Computed values

compound	symmetry	system	functional	remark	result
Cu₂GaSi	P4/mmm, #123	on the lattice of Ni2GaSi	WC	-	calculated band gap 0.0 eV
Cu₂CaSiSe₄	I-42m, #121	-	HSE06	-	volume 23 Å³ per atom
Cs₂Ag₂HfSe₂S₂	C2, #5	-	rev-vdW-DF2	-	energy of mixing from Cs2Ag2HfSe4 and Cs2Ag2HfS4 in the C222 structure 1.545 meV/atom
BaCaCO3F2	P63/mmc	-	r2SCAN	without LO-TO splitting	highest zone-center phonon frequency 1476 cm⁻¹
MoCu₂Al	P6₃/mmc, #194	-	r2SCAN	-	formation energy 0.2 eV per atom
Sc₂Se	P6₃mc, #186	-	LDA	-	formation energy -1.1 eV per atom
Ti₄SiGe₃Te₄	I-42m, #121	-	LDA	doubtful: it includes the strain energy of another functional's geometry	formation energy -0.7 eV per atom
KAcTe2	R-3m	-	PET-MAD-S 1.6 (machine-learned potential)	-	volume 41 Å³ per atom
Ca2CdIBr5	Cm	-1.2% uniaxial strain along [010]	vdW-DF-C09	-	volume 30 Å³ per atom
TaPtNi₂	I4/mmm, #139	-	PBEsol	-	elastic Debye temperature 372.2 K
Nb₃Pd	P4/mmm, #123	-	AM05	-	mean Fermi velocity 3.654 10⁵ m/s
NaLuSb₂O₆	R3, #146	-	LDA	doubtful: it includes the strain energy of another functional's geometry	formation energy -2.2 eV per atom